Compound	Space group	Method	Spectral width of the transparent region above the lowest plasmon frequency [eV]	Width of the hyperbolic energy window [eV]	C* (CIE L*C*h)	Lightness L*	a* value	CIELAB b*
rocksalt InTe	-	r²SCAN+rVV10	0.11	0.00	17	73	-10	-13
Li2TaO3	Immm	r²SCAN+rVV10	2.29	2.19	11	65	-4	10
Mg13GeO12	R-3m	r²SCAN	0.10	1.34	38	55	-5	37
In3SnO6 (indium tin oxide)	R3	r²SCAN+rVV10	3.12	0.00	22	15	10	-19
Nb2ON2F	I4/mmm	r²SCAN	0.00	0.39	15	51	-9	-12
ZnHf2Se4	Fd-3m	r²SCAN	0.00	0.00	22	50	-5	-21
Y4NbN5	C2/m	r²SCAN	0.00	0.00	20	48	18	-8
Li2Ti3O6 (lithium titanium oxide)	Fddd	r²SCAN	0.77	0.32	22	27	-9	-20
Mg3Zr4N7 (magnesium zirconium nitride)	Cmmm	r²SCAN+rVV10	1.06	0.78	11	52	-3	-10
LiZrSe2	P-3m1	r²SCAN	0.28	0.89	17	62	-14	9
SiC2	Pbam	r²SCAN+rVV10	0.00	1.63	11	48	11	1
Sn3SbO8	Immm	r²SCAN	3.48	0.31	21	27	21	-3
SrNd3Te4	Pm-3m	r²SCAN	0.00	0.00	33	34	24	-23
Ba4PbBi2SnO12	R3	r²SCAN	0.35	0.00	3	43	3	-1
PbLuMn2Te8 (lead lutetium manganese telluride)	Amm2	r²SCAN+rVV10	0.00	0.78	16	60	-5	-15
Sc3O4	Cmmm	r²SCAN	2.95	0.65	59	49	38	44
Ca2Al3Zr14N19	P3m1	r²SCAN	0.31	0.11	65	91	-12	64
LaSe2	P4/nmm	r²SCAN	0.00	1.67	26	54	26	3
Ag6Al7O12 (silver aluminum oxide)	P-31m	r²SCAN	0.50	1.14	7	44	-4	-6
SmCuAsO	P4/nmm	r²SCAN+rVV10	0.45	0.67	5	57	-5	-1
Zn4Sb3Te	I-42m	r²SCAN+rVV10	0.00	0.00	49	66	21	44
Sr3YO4	Pm-3m	r²SCAN	2.85	0.00	63	42	38	49
LiSc2HfO2N2	Pmmm	r²SCAN	0.61	0.15	33	48	28	18
Cu4SiS5	I-4	r²SCAN	0.00	0.00	18	38	-15	-9